DFT results

Ga2ZnNi3 (P6/mmm, no. 191) by DFT-r2SCAN -> shear modulus 68 GPa, Young's modulus 176 GPa
SnGeSi6 (R3m, no. 160) by DFT-HSE06 -> net magnetic moment 0.0 μB per atom
ZrCe2O6 (C2/c, no. 15) by DFT-r2SCAN -> density 6.80 g/cm³, cohesive energy 7.08 eV/atom
Pt3Ir5Mo (Imm2, no. 44) by DFT-r2SCAN -> formation energy -0.2 eV per atom
Be10Cd9PbTe20 (I-4, no. 82), (100) facet by r2SCAN+rVV10 -> surface energy 0.6 J/m²
CaFe4As2O24S4 (P-1, no. 2) by r2SCAN+rVV10 -> shear modulus 38 GPa, Young's modulus 94 GPa
Mo3Ir3Pt (P63/m) by r2SCAN+rVV10 -> density 17.12 g/cm³, energy above competing phases 85 meV/atom, cohesive energy 6.97 eV/atom, states at Fermi level 0.76 per eV per atom
ErCuZn2O4 (P-3m1), (11-21) surface by DFT-r2SCAN -> surface energy 1.2 J/m²
TlRhO4H2 (Pc, no. 7) by DFT-HSE06 -> computed least direct gap 2.09 eV
HgTa2C (P63/mmc, no. 194) by r2SCAN+rVV10 -> volume 15 Å³ per atom
GaBi5Si6O21 (C2, no. 5) by B3LYP -> volume 13 Å³ per atom
CuGaTe2 (copper gallium telluride) (Pna21, no. 33), (110) facet by r2SCAN+rVV10 (remark: may be polar) -> surface energy 0.5 J/m²